Computed values

HSE06 (partly with r2SCAN force constants) + T-matrix and Boltzmann transport predicts that a Si dopant on an Al site (Si_Al) in AlN (aluminum nitride) (charge state +1, free-carrier scattering neglected, defect concentration 1 × 10²⁰ cm⁻³) (remark: the same calculation in r2SCAN missed its lab check on dopants that give free carriers; the defect's scattering is probably a little low) has an average inverse relaxation time for phonon-defect scattering at 2 THz of 0.023 ns⁻¹, an average inverse relaxation time for phonon-defect scattering at 3 THz of 0.14 ns⁻¹, an average inverse relaxation time for phonon-defect scattering at 4 THz of 0.50 ns⁻¹, an average inverse relaxation time for phonon-defect scattering at 6 THz of 3.7 ns⁻¹, an average inverse relaxation time for phonon-defect scattering at 8 THz of 22 ns⁻¹ and an average inverse relaxation time for phonon-defect scattering at 12 THz of 21 ns⁻¹.

r2SCAN + T-matrix and Boltzmann transport gives Pb on Mg's site in MgO [Fm-3m] (neutral, 1e20 defects/cm³) (remark: this method missed its lab check) an average inverse relaxation time for phonon-defect scattering at 2 THz of 15 ns⁻¹, an average inverse relaxation time for phonon-defect scattering at 3 THz of 740 ns⁻¹, an average inverse relaxation time for phonon-defect scattering at 4 THz of 90 ns⁻¹, an average inverse relaxation time for phonon-defect scattering at 6 THz of 68 ns⁻¹, an average inverse relaxation time for phonon-defect scattering at 8 THz of 120 ns⁻¹ and an average inverse relaxation time for phonon-defect scattering at 12 THz of 200 ns⁻¹.